ordered InSe₀.₅S₀.₅ (space group R3m, rhombohedral), free-standing 2D crystal, 2L by PBE (remark: doubtful) → ionization energy 6.04 eV
Sb₃GaSe₄Te₂ (space group Cm, monoclinic), free-standing 2D crystal, 1L nanosheet by rev-vdW-DF2 (remark: doubtful) → ionization energy 5.06 eV
BeZnSnGeP₄(100) surface (space group I4̄, tetragonal), 13.5-Å-thick slab by r2SCAN → ionization energy 5.14 eV
ordered GaTe₀.₅Se₀.₅ (space group P6₃mc, hexagonal), free-standing 2D crystal, 3L by revTPSS (remark: doubtful) → ionization energy 4.56 eV
ordered In₀.₅Ga₀.₂₅Al₀.₂₅P(010) surface (space group Cm, monoclinic), 4.0-Å-thick slab by PBEsol → ionization energy 5.74 eV
ordered Hf₀.₅Zr₀.₅O₂(010) surface (space group P2₁/m, monoclinic), 7.1-Å-thick slab by PBEsol → ionization energy 5.84 eV
ordered Mg₀.₅Cd₀.₅S₀.₅Se₀.₅(112̄0) surface (space group P3m1, trigonal), 4.2-Å-thick slab by HSE06@PBE → ionization energy 6.93 eV
Na₂ClF(110) surface (space group P4/mmm, tetragonal), 13.3-Å-thick slab by PBE → ionization energy 6.70 eV
MnPtSeS3, sheet by PBE (remark: doubtful) → ionization energy 6.10 eV
BTaO4 (space group I41/amd), (110) surface, 13.2 Å film by HSE06@PBE → ionization energy 9.27 eV
HAlS₂, free-standing 2D crystal by r2SCAN+D3(BJ)-ATM → ionization energy 5.63 eV
Ga₃AlN₃P(010) surface (space group Cm, monoclinic), 6.7-Å-thick slab by HSE06 → ionization energy 5.94 eV